Calculations on Ni on Si's site in 3C-SiC (space group F-43m) with DD-RSH-CAM yield a shortest Ni–C bond length, q = +1 of 2.00 Å, a distance of the Ni atom from the lattice site, charge +1 of 0.08 Å, a shortest Ni–C bond length, q = 0 of 1.96 Å, a distance of the Ni atom from the lattice site, charge 0 of 0.04 Å, a shortest Ni–C bond length, q = -1 of 1.98 Å and a distance of the Ni atom from the lattice site, charge -1 of 0.00 Å.